r2SCAN+rVV10 run on tetragonal ZnBeTe2 (I-42d), elements: metals finished: lowest energy change on exchanging the positions of two dissimilar atoms = 0.13 eV
r²SCAN run on ZrZn (Pm-3m) finished: lowest energy change on exchanging the positions of two dissimilar atoms = 2.24 eV
r²SCAN run on monoclinic AgCd2InS4 (Cm) finished: lowest energy change on exchanging the positions of two dissimilar atoms = 0.05 eV
r²SCAN run on orthorhombic BaAg2SnS4 (I222) finished: lowest energy change on exchanging the positions of two dissimilar atoms = 1.19 eV